DFT results

Q: What does r2SCAN meta-GGA give for Fe5W [P4/mmm, tetragonal]?
A: The site moments (W) is -0.35 μB.

Q: What does r2SCAN meta-GGA give for U2PdRbS4 [Cmcm, orthorhombic]?
A: The site moments (Pd) is -0.11 μB and the site moments (U) is 2.28 μB.

Q: What does r2SCAN meta-GGA give for YCo4Ge2 [P42/mnm]?
A: The site moments (Y) is -0.05 μB and the site moments (Co) is 1.68 μB.

Task: estimate the r2SCAN meta-GGA result for VMn6Al5 [Immm].
Answer: site moments (V) -1.93 μB

Task: estimate the r2SCAN meta-GGA result for Zn6Fe2Mn [C2/m, monoclinic].
Answer: site moments (Mn) 3.56 μB and site moments (Fe) 2.70 μB

Q: What does r2SCAN+U give for Ti2Ba2F11 [P3221, trigonal]?
A: The site moments (Ti) is 0.37 μB.

Q: What does r2SCAN+U give for Fe2ZnCuBa2F14 [C2/c, monoclinic]?
A: The site moments (Cu) is -0.76 μB and the site moments (Fe) is 4.06 μB.

Q: What does r2SCAN meta-GGA give for Pt5Co4 [I4/mmm, tetragonal]?
A: The site moments (Co) is 2.16 μB.

Task: estimate the r2SCAN+rVV10 result for NpAgBr6 [C2/m, monoclinic].
Answer: site moments (Ag) -0.26 μB and site moments (Np) 2.86 μB

Task: estimate the r2SCAN meta-GGA result for Ir4Yb3Ge13 [Pm-3n, cubic].
Answer: site moments (Yb) 0.13 μB

Q: What does r2SCAN meta-GGA give for Mn6ZrGe6 [Immm, orthorhombic]?
A: The site moments (Zr) is -0.20 μB.

Task: estimate the r2SCAN+rVV10 result for NiGd6Te2 [P-62m, hexagonal].
Answer: site moments (Ni) -0.08 μB and site moments (Te) -0.06 μB

Q: What does r2SCAN meta-GGA give for MnLi2NaH6 [R3, rhombohedral]?
A: The site moments (Mn) is 1.50 μB.

Task: estimate the r2SCAN+rVV10 result for CuRe2O8·4H2O [P-1].
Answer: site moments (Cu) 0.75 μB

Q: What does r2SCAN+rVV10 give for C12H16N6NiO2S2 [P-1, triclinic]?
A: The site moments (Ni) is 1.66 μB.

Q: What does r2SCAN meta-GGA give for Ti2CaS4 [C2/m, monoclinic]?
A: The site moments (Ti) is 0.74 μB.

Task: estimate the r2SCAN+rVV10 result for Pu3CeTl4S8 [R-3m, rhombohedral].
Answer: site moments (Ce) 0.98 μB and site moments (Pu) 4.74 μB

Task: estimate the r2SCAN+rVV10 result for PdCs5O2Se [P4/mmm, tetragonal].
Answer: site moments (Pd) 0.41 μB and site moments (O) 0.26 μB

Task: estimate the r2SCAN+U result for Pu4NaCl10 [I4/m, tetragonal].
Answer: site moments (Pu) 5.39 μB

Task: estimate the r2SCAN meta-GGA result for Fe14ZnGa [Cmmm].
Answer: site moments (Zn) -0.09 μB and site moments (Ga) -0.13 μB

Q: What does r2SCAN meta-GGA give for CuCoSb [P4/nmm, tetragonal]?
A: The site moments (Co) is 1.54 μB and the site moments (Sb) is -0.04 μB.

Q: What does r2SCAN+rVV10 give for Ag2IrBa8 [C2/m, monoclinic]?
A: The site moments (Ir) is 0.05 μB.

Task: estimate the r2SCAN meta-GGA result for ZnAgLa4 [P4/mmm, tetragonal].
Answer: site moments (Ag) -0.03 μB and site moments (Zn) -0.07 μB

Task: estimate the r2SCAN meta-GGA result for Ti2FeRu2Rh3B2 [Pbam].
Answer: site moments (Ti) -0.07 μB, site moments (Fe) 3.39 μB and site moments (Ru) 0.24 μB

Task: estimate the r2SCAN+U+rVV10 result for Co2PbRbCl8 [R-3, rhombohedral].
Answer: site moments (Pb) 0.07 μB and site moments (Co) 2.60 μB

Task: estimate the r2SCAN meta-GGA result for NiFe4 [Fmmm, orthorhombic].
Answer: site moments (Ni) 0.81 μB

Task: estimate the r2SCAN meta-GGA result for TiFe4Ga3 [Pmmm].
Answer: site moments (Ti) -0.85 μB

Q: What does r2SCAN+U give for PuScNaBr6 [P-31c, trigonal]?
A: The site moments (Sc) is 0.26 μB and the site moments (Pu) is 5.30 μB.

Task: estimate the r2SCAN+U result for Zn2V3O8 [P63mc].
Answer: site moments (V) 0.81 μB

Q: What does r2SCAN meta-GGA give for Ni14CoTa [Amm2, orthorhombic]?
A: The site moments (Ta) is -0.17 μB and the site moments (Co) is 1.55 μB.

Task: estimate the r2SCAN meta-GGA result for CdK3F6 [P21/c, monoclinic].
Answer: site moments (Cd) 0.20 μB

Q: What does r2SCAN meta-GGA give for Co9Nb2Sc [R-3m, rhombohedral]?
A: The site moments (Sc) is -0.34 μB and the site moments (Nb) is 0.05 μB.